Compound  Symmetry  Functional  Polycrystalline shear modulus in the Voigt-Reuss-Hill approximation [GPa]  VRH Young's modulus [GPa]  Elastic tensor component C11 [GPa]  Elastic tensor component C12 [GPa]  Elastic tensor component C13 [GPa]
magnesium germanium diarsenide  #122  vdW-DF  24.74  62.53  69.33  30.70  34.18